DFT results

| Compound | System | Theory | Remark | Result |
|---|---|---|---|---|
| Cl-terminated Si0.5Ge0.5(100)-(2×1) (one Cl per dimer atom) | reaction Cl* + Ge2H6 → H* + GeH2(GeH3)Cl, 1.22 nm² cell | rev-vdW-DF2//r²SCAN+rVV10 | r2SCAN+rVV10 missed its lab check on barriers; a lower path may exist; a lower, reacted state exists; one random arrangement of the alloy | surface reaction barrier starting from the adsorbed state 1.27 eV |
| trisilylamine adsorbed on hydroxylated wurtzite ZnO(10-10), with 3.0 terminal OH, 3.0 bridging OH and 3.0 H2O per nm² | coverage 0.75 per nm², intact | r²SCAN+rVV10 | not checked against measurements; at best metastable, as a reacted form is lower in r2SCAN+rVV10 | ΔE_ads (negative means binding) -0.62 eV |
| interstitial H near the interface of amorphous HfO2 on amorphous InGa3Zn2O8 | 0.6 Å into the amorphous InGa3Zn2O8 from interface 2, bonded to 1 O at charge +1, bonded to 1 Ga + 1 Hf at charge -1 | HISS | one site in one model; one charge is only metastable; the glass itself may hold the carrier; the same calculation in HSE06 missed its lab check | thermodynamic transition level ε(+1/-1) relative to the valence band maximum of amorphous InGa3Zn2O8 3.96 eV |
| reaction Ru(dmbd)(CO)3* + O* → Ru(dmbd)(CO)2* + CO2* on Ru(0001) precovered with 5.0 O per nm² | 1.59 nm² cell, dmbd: 2,3-dimethylbutadiene | harmonic transition-state theory on optB88-vdW//rev-vdW-DF2 | the same calculation in rev-vdW-DF2 missed its lab check on clean surfaces' barriers; only an estimate, as no saddle converged; may be too fast, as any rise to the separated fragments isn't counted | 200 °C forward rate constant per site at unit coverages, log10(k/s⁻¹) -4.9; 300 °C forward rate constant per site at unit coverages, log10(k/s⁻¹) -1.6; 400 °C forward rate constant per site at unit coverages, log10(k/s⁻¹) 0.8 |